{"compound": "InGaZnO4 in a low-density amorphous state at 4.75 g/cm³", "system": "O atom (bonded to 1 In, 1 Ga and 1 Zn; 3.74 Å from the defect) at an O vacancy (charge 0; the missing O was bonded to 1 In and 3 Zn; nearest metals Zn at 1.6 Å, In at 1.6 Å, Zn at 2.3 Å, Zn at 3.0 Å and Zn at 3.1 Å)", "method": "LAK on r²SCAN geometries", "remark": "such values missed their lab check; a learned potential made the glass; includes a lasting rearrangement of the glass", "electric quadrupole coupling constant C_Q of the O-17 nucleus [MHz]": 4.56}